Task: estimate the PET-OMAD-S+D3(BJ) (machine-learned potential) result for Ga2SeTe (P-6m2).
Answer: lowest optical phonon at the zone centre (negative if imaginary) 26.31 cm⁻¹

Q: What does PET-OMat-S (machine-learned potential) give for Al6BP7 (R3m)?
A: The shear modulus (Hill average) is 47.87 GPa, the Young's modulus (Hill average) is 121.3 GPa, the elastic constant C11 is 151.0 GPa, the elastic constant C12 is 54.93 GPa, the elastic constant C13 is 46.46 GPa and the elastic constant C33 is 187.5 GPa.

Q: What does LDA give for the Mg-Pt compound MgPt5 (Cmmm)?
A: The density of states within about 0.2 eV of the Fermi level is 0.820 states/eV per atom.

Q: What does PBEsol give for the calcium iridium aluminum silicide CaIrAl4Si2 (P4/mmm)?
A: The density of states within about 0.2 eV of the Fermi level is 0.203 states/eV per atom, the shear modulus (Hill average) is 52.67 GPa, the Young's modulus (Hill average) is 134.3 GPa, the elastic constant C11 is 161.0 GPa, the elastic constant C12 is 65.43 GPa and the elastic constant C13 is 67.28 GPa.